Computed values

| Formula | Symmetry | System | Theory | Remark | VBM depth below vacuum [eV] |
|---|---|---|---|---|---|
| SnGeBi2Sb2Te8 | - | sheet | SCAN | doubtful | 4.7 |
| tetragonal In₂Ba₃O₆ | I4/mmm, #139 | (101) facet, 8.2 Å thick | DFT (PBE) | - | 4.2 |